Simulation summary

compound  space group  case  theory  longest Si bond length in the first coordination shell [angstrom]  average transverse strain [%]
Si  C2/m  -1% uniaxial strain along [100]  r²SCAN  2.405  0.209